Simulation summary

Ag16In15OsTe24Se8 in P1 / r2SCAN+rVV10 (remark: the magnetic order is undecided) / maximum magnetic moment on an individual atom: 0.40 μB / saturation magnetization: 0.01 T / energetic preference for ferromagnetism over the lowest-lying alternative ordering: -1 meV per magnetic atom
BiZr15O32 in P1, No. 1 / PBE0 (remark: the magnetic order is undecided) / maximum magnetic moment on an individual atom: 0.14 μB / saturation magnetization: 0.02 T
CdUF6 in Fm-3m, No. 225 / r2SCAN+rVV10 (remark: the magnetic order is undecided) / maximum magnetic moment on an individual atom: 1.66 μB / saturation magnetization: 0.14 T / energetic preference for ferromagnetism over the lowest-lying alternative ordering: 0.0 meV per magnetic atom
GdSbBr6 in C2, No. 5 / r2SCAN+rVV10 (remark: the magnetic order is undecided) / maximum magnetic moment on an individual atom: 6.97 μB / saturation magnetization: 0.30 T / energetic preference for ferromagnetism over the lowest-lying alternative ordering: 0.0 meV per magnetic atom
YZrGa in I4/mmm, No. 139 / r2SCAN (remark: the magnetic order is undecided) / maximum magnetic moment on an individual atom: 0.14 μB / abs((N_↑ − N_↓)/(N_↑ + N_↓)) at E_F: 7 % / energetic preference for ferromagnetism over the lowest-lying alternative ordering: 2 meV per magnetic atom
L10 CrPt in P4/mmm, No. 123 / r2SCAN / maximum magnetic moment on an individual atom: 3.06 μB / saturation magnetization: 0.00 T / abs((N_↑ − N_↓)/(N_↑ + N_↓)) at E_F: 0.00 % / energetic preference for ferromagnetism over the lowest-lying alternative ordering: -429 meV per magnetic atom; vs measured: CrPt (CuAuI type, P4/mmm): ordered moment 2.24 μB (for Cr, 300 K, atomically ordered)
CeInSb2 in C2221, No. 20 / r2SCAN+rVV10 (remark: the magnetic order is undecided) / maximum magnetic moment on an individual atom: 0.95 μB / saturation magnetization: 0.10 T / abs((N_↑ − N_↓)/(N_↑ + N_↓)) at E_F: 50 % / energetic preference for ferromagnetism over the lowest-lying alternative ordering: 0.0 meV per magnetic atom
VMnGa8 in Pm-3m / r2SCAN / maximum magnetic moment on an individual atom: 1.57 μB / saturation magnetization: 0.00 T / abs((N_↑ − N_↓)/(N_↑ + N_↓)) at E_F: 0.00 % / energetic preference for ferromagnetism over the lowest-lying alternative ordering: -101 meV per magnetic atom
MnCo4Ga3 in Fmm2, No. 42 / r2SCAN / maximum magnetic moment on an individual atom: 3.32 μB / saturation magnetization: 0.00 T / abs((N_↑ − N_↓)/(N_↑ + N_↓)) at E_F: 0.00 % / energetic preference for ferromagnetism over the lowest-lying alternative ordering: -9 meV per magnetic atom
Zr2Zn3Al in R-3m, No. 166 / r2SCAN / maximum magnetic moment on an individual atom: 0.54 μB / saturation magnetization: 0.00 T / abs((N_↑ − N_↓)/(N_↑ + N_↓)) at E_F: 0.00 % / energetic preference for ferromagnetism over the lowest-lying alternative ordering: -5 meV per magnetic atom
Y7Cu16IrO32 in C2, No. 5 / r2SCAN+U / maximum magnetic moment on an individual atom: 0.81 μB / saturation magnetization: 0.12 T
Sc3ReSi3 in Pnma, No. 62 / r2SCAN (remark: the magnetic order is undecided) / maximum magnetic moment on an individual atom: 0.22 μB / saturation magnetization: 0.03 T / abs((N_↑ − N_↓)/(N_↑ + N_↓)) at E_F: 16 % / energetic preference for ferromagnetism over the lowest-lying alternative ordering: 0.0 meV per magnetic atom
Fe3Ir13 in Amm2 / r2SCAN / maximum magnetic moment on an individual atom: 3.21 μB / saturation magnetization: 0.00 T / abs((N_↑ − N_↓)/(N_↑ + N_↓)) at E_F: 0.00 % / energetic preference for ferromagnetism over the lowest-lying alternative ordering: -85 meV per magnetic atom
In7RuV8O32 in C2/m / HSE06 (remark: the magnetic order is undecided) / maximum magnetic moment on an individual atom: 0.64 μB / saturation magnetization: 0.02 T
Ag8Mg3Ga4RhF28 in P1, No. 1 / r2SCAN (remark: the magnetic order is undecided) / maximum magnetic moment on an individual atom: 0.70 μB / saturation magnetization: 0.02 T / energetic preference for ferromagnetism over the lowest-lying alternative ordering: 0.0 meV per magnetic atom
La2Ni3Ga5 in Ibam, No. 72 / r2SCAN (remark: the magnetic order is undecided) / maximum magnetic moment on an individual atom: 0.25 μB / saturation magnetization: 0.02 T / abs((N_↑ − N_↓)/(N_↑ + N_↓)) at E_F: 5 % / energetic preference for ferromagnetism over the lowest-lying alternative ordering: 0.0 meV per magnetic atom
Cd16Be7RhO24 in P1, No. 1 / r2SCAN / maximum magnetic moment on an individual atom: 1.42 μB / saturation magnetization: 0.00 T / energetic preference for ferromagnetism over the lowest-lying alternative ordering: -13 meV per magnetic atom
LiLa4NiO8 in Cmmm, No. 65 / r2SCAN / maximum magnetic moment on an individual atom: 0.79 μB / saturation magnetization: 0.00 T / energetic preference for ferromagnetism over the lowest-lying alternative ordering: -1 meV per magnetic atom
manganous phosphate in P21/c, No. 14 / r2SCAN+rVV10 / maximum magnetic moment on an individual atom: 4.19 μB / saturation magnetization: 0.00 T / energetic preference for ferromagnetism over the lowest-lying alternative ordering: -19 meV per magnetic atom
Mn3Co4Sn in I4/mmm, No. 139 / r2SCAN / maximum magnetic moment on an individual atom: 3.37 μB / saturation magnetization: 1.55 T / abs((N_↑ − N_↓)/(N_↑ + N_↓)) at E_F: 82 % / energetic preference for ferromagnetism over the lowest-lying alternative ordering: 111 meV per magnetic atom
FeTiTaO6 in P42nm, No. 102 / HSE06 / maximum magnetic moment on an individual atom: 4.06 μB / saturation magnetization: 0.00 T / energetic preference for ferromagnetism over the lowest-lying alternative ordering: -5 meV per magnetic atom
1T-chromium diselenide / r2SCAN+rVV10 / maximum magnetic moment on an individual atom: 2.65 μB / saturation magnetization: 0.44 T / abs((N_↑ − N_↓)/(N_↑ + N_↓)) at E_F: 53 % / energetic preference for ferromagnetism over the lowest-lying alternative ordering: 10 meV per magnetic atom
Mg7PtMo16O32 in P1, No. 1 / r2SCAN+U / maximum magnetic moment on an individual atom: 1.75 μB / saturation magnetization: 0.00 T
Sr2Ni in Pnma, No. 62 / r2SCAN (remark: the magnetic order is undecided) / maximum magnetic moment on an individual atom: 0.37 μB / saturation magnetization: 0.00 T / abs((N_↑ − N_↓)/(N_↑ + N_↓)) at E_F: 0.00 % / energetic preference for ferromagnetism over the lowest-lying alternative ordering: -3 meV per magnetic atom